DFT results

## TaH3(cyclo[CCHCHCHCH])Cp adsorbed on N-terminated ε-TaN(10-11)
rev-vdW-DF2 results
remark: an adsorbate's ring lies on the surface, and has nearly left its metal
shortest bond from adsorbate Ta to surface N: 2.16 Å
shortest bond from adsorbate Ta to surface Ta: 2.97 Å
shortest bond from adsorbate C to surface Ta: 2.29 Å
shortest bond from adsorbate H to surface Ta: 1.92 Å
longest Ta-C bond length within the adsorbate: 2.46 Å
longest C-C bond length within the adsorbate: 1.53 Å